{"compound": "Cd₂Fe₂OF₆", "space_group": "No. 227", "method": "PBE+U", "net moment [μB/atom]": 0.00}
{"compound": "tantalum tungsten nitride (TaW₂N₃)", "space_group": "No. 155", "system": "+3% biaxial strain in the (0001) plane", "method": "GGA-PBEsol", "density of states within about 0.2 eV of the Fermi level [states/eV per atom]": 0.473, "energy relative to the unstrained cell [meV/atom]": 38.02, "mean in-plane stress, positive in tension [GPa]": 18.83}
{"compound": "tantalum tungsten nitride (Ta₄WN₅)", "space_group": "No. 187", "system": "+2% uniaxial strain along [0001]", "method": "WC", "density of states within about 0.2 eV of the Fermi level [states/eV per atom]": 0.253}
{"compound": "SiGe₁₁", "space_group": "No. 156", "method": "PET-MAD-S 1.6 (machine-learned potential)", "elastic constant C44 [GPa]": 33.36}
{"compound": "Pb3WO5BrCl", "space_group": "Cmcm", "method": "GGA-PBE", "mean electron mass [m_e]": 1.70}
{"compound": "NiFePBr", "system": "sheet", "method": "GGA-PBEsol", "density of states within about 0.2 eV of the Fermi level [states/eV per atom]": 0.630}
{"compound": "Ag3Sn4", "space_group": "Amm2", "method": "PET-MAD-S 1.6 (machine-learned potential)", "volume [Å³/atom]": 22.7}
{"compound": "Pt₂Ru₂GeSi₃", "space_group": "No. 6", "system": "+3% biaxial strain in the (001) plane, other dimensions held", "method": "r²SCAN", "energy relative to the unstrained cell [meV/atom]": 33.62, "mean in-plane stress, positive in tension [GPa]": 11.55}
{"compound": "Sr₂GaSbO₆", "space_group": "No. 123", "system": "on the lattice of Ba2GaSbO6", "method": "GGA-PBE", "shear modulus (Hill average) [GPa]": 68.57, "Young's modulus (Hill average) [GPa]": 166.9, "elastic constant C11 [GPa]": 210.7, "elastic constant C12 [GPa]": 56.46, "elastic constant C13 [GPa]": 54.91, "elastic constant C33 [GPa]": 144.3}
{"compound": "bismuth manganese scandium oxide (BiMn₂ScO₆)", "space_group": "No. 146", "method": "CHGNet 0.3.0 (machine-learned potential)", "elastic constant C44 [GPa]": 36.17, "Poisson's ratio (Hill average)": 0.355, "longitudinal speed of sound in a polycrystal [km/s]": 5.119, "transverse speed of sound in a polycrystal [km/s]": 2.426, "elastic Debye temperature [K]": 352.1}
{"compound": "B1 AlN", "system": "+3.6% shear strain between [001] and [110]", "method": "HSE06@PBE", "calculated band gap [eV]": 5.53, "expt.": "unstrained AlN (adamantine, P63mc): band gap 6.2 eV (300 K)"}
{"compound": "Ni₄GeSi", "space_group": "No. 26", "system": "-2.4% biaxial strain in the (100) plane, other dimensions held", "method": "GGA-PBEsol", "mean distance to the nearest neighbour [Å]": 2.290, "shortest distance from Si to its first shell of neighbours [Å]": 2.242, "longest distance from Si to its first shell of neighbours [Å]": 2.618}
{"compound": "Co3Ni2Si10", "space_group": "C2/m", "system": "+2% uniaxial strain along [010], other dimensions held", "method": "GGA-PBE", "mean distance to the nearest neighbour [Å]": 2.321, "shortest distance from Si to its first shell of neighbours [Å]": 2.302, "longest distance from Si to its first shell of neighbours [Å]": 2.729}
{"compound": "Ta₂W₃ intermetallic", "space_group": "No. 69", "method": "SevenNet-0 (machine-learned potential)", "volume [Å³/atom]": 16.9}
{"compound": "yttrium carbide (YC₂)", "space_group": "No. 191", "system": "on the lattice of YB2", "method": "GGA-PBEsol", "remark": "doubtful", "mean Fermi velocity [10⁵ m/s]": 6.528}
{"compound": "indium aluminum arsenide (In₃AlAs₄)", "space_group": "No. 8", "system": "-2% uniaxial strain along [100]", "method": "PET-MAD-S 1.6+D3(BJ) (machine-learned potential)", "volume [Å³/atom]": 26.2}